At the DFT (r2SCAN) level, ZrRh2Pd in P4/mmm shows a wavelength of the reflectance dip of 630 nm and a dip reflectance of 46 %.
According to DFT (r2SCAN), Sr2GaAl3 in Pmm2 has a wavelength of the reflectance dip of 540 nm and a dip reflectance of 29 %.
At the r2SCAN+rVV10 level, La6Te3SeS2 in C2/m shows a wavelength of the reflectance dip of 510 nm and a dip reflectance of 15 %.
According to DFT (r2SCAN), Cu2TiGa in Fm-3m has a wavelength of the reflectance dip of 480 nm and a dip reflectance of 36 %.
At the DFT (r2SCAN) level, LaYScMg in F-43m shows a wavelength of the reflectance dip of 550 nm and a dip reflectance of 55 %.
According to DFT (r2SCAN), Ag2InAl in P4/mmm has a wavelength of the reflectance dip of 440 nm and a dip reflectance of 69 %.
At the DFT (r2SCAN) level, CaMgZnIn in F-43m shows a wavelength of the reflectance dip of 430 nm and a dip reflectance of 50 %.
According to DFT (r2SCAN), Ba2Ag4Sn3Sb in P-4m2 has a wavelength of the reflectance dip of 540 nm and a dip reflectance of 35 %.
According to DFT (r2SCAN), Li15Si4 in I-43d has a wavelength of the reflectance dip of 420 nm and a dip reflectance of 35 %.
According to DFT (r2SCAN), SrMgRh2Ga2 in P-3m1 has a wavelength of the reflectance dip of 670 nm and a dip reflectance of 55 %.
At the DFT (r2SCAN) level, Y4Ag3Au2 in P-3m1 shows a wavelength of the reflectance dip of 420 nm and a dip reflectance of 33 %.
At the r2SCAN+U level, YNi7O12 in Im-3 shows a wavelength of the reflectance dip of 560 nm and a dip reflectance of 24 %.